Computed values

When W3GeSi5 (space group Fmm2) is calculated with PET-OMat-S (machine-learned potential) (remark: without LO-TO splitting), the highest-frequency Γ mode without LO–TO splitting is 415 cm-1.

We ran PET-OMat-S (machine-learned potential) on Co1 Cu1 (space group C2/m) (remark: without LO-TO splitting) and found that its highest-frequency Γ mode without LO–TO splitting is 276 cm-1.